First-principles data

## L12 Pt3Ag (Pm-3m), +1% uniaxial strain along [110], other dimensions held
LDA results
remark: doubtful
density of states within about 0.2 eV of the Fermi level: 0.962 states/eV per atom

## tetragonal Ni4Ag5 (I4/mmm), on the lattice of Ni4Cu5
r2SCAN results
bulk modulus: 470 GPa